compound & space group & system & method & remark & result & experiment \\
\hline
NbC & F-43m, #216 & - & DFT-PBEsol & - & speed of sound (longitudinal, polycrystalline) 7.003 km/s; transverse wave speed c$_{T}$ in a polycrystalline solid 3.274 km/s; Debye temperature (elastic) 457.2 K & NbC (NaCl type, Fm-3m): Debye temperature 761 K (calorimetric) \\
ordered In$_{0.5}$Ga$_{0.5}$As$_{0.75}$Sb$_{0.25}$ & Cm, #8 & - & SevenNet-0 (machine-learned potential) & - & E$_{f}$ -0.21 eV/atom & - \\
V$_{3}$Al & Cmcm, #63 & - & r²SCAN+rVV10 & - & atomic volume 13.6 Å³ per atom & - \\
C9H9ClN2O2 & P-1 & - & HSE06+D3(BJ) & doubtful & conduction-band effective mass 2.98 m_e & - \\
CsLaSTe & R3m & - & DFT-HSE06 & - & atomic volume 37.7 Å³ per atom & - \\
Cs$_{2}$RbCoO$_{6}$ & Fm-3m, #225 & - & TASK & - & calculated energy band gap 0.54 eV & - \\
Ca2RuCoSn4 & Amm2 & +0.5% biaxial strain in the (001) plane & HISS+SOC & - & density of states N(E) averaged over approximately E$_{F}$ ± 0.2 eV 0.440 states/eV per atom & - \\
FeNi & Pmma, #51 & on the lattice of FePd & DFT-PBEsol & - & orbital contribution to the magnetic moment of the most magnetic element 0.077 Bohr magnetons & - \\
O$_{2}$BrF & Cc, #9 & at 1 GPa & rev-vdW-DF2 & - & calculated energy band gap 2.38 eV & - \\
PtAg2CuIn2 & P3m1 & - & SevenNet-0 (machine-learned potential) & - & atomic volume 17.9 Å³ per atom & - \\
ordered Al$_{0.5}$Ga$_{0.5}$NbO$_{4}$ & Cm, #8 & +0.5% uniaxial strain along [001] & G0W0+BSE & - & binding energy E$_{b}$ of the lowest-energy direct exciton 1.058 eV; optical gap (lowest bright exciton) 4.980 eV; refractive index at λ = 589 nm from the Bethe–Salpeter equation 2.069 & - \\
VHf2SSe5 & Cm & - & v2-sregTM & - & calculated energy band gap 0.00 eV & - \\